Simulation summary

a-InGaZnO₄ (low density, 5.24 g/cc), O atom (bonded to 2 In and 1 Zn; 3.14 Å from the defect) at interstitial H (charge -1; as H on metal; nearest metals Zn at 1.6 Å, Zn at 1.7 Å, Ga at 2.7 Å, Zn at 3.1 Å and In at 3.1 Å) by HSE06 on r²SCAN geometries (remark: such values missed their lab check; a learned potential made the glass; usually not the lowest form at this charge) → ¹⁷O C_Q 4.70 MHz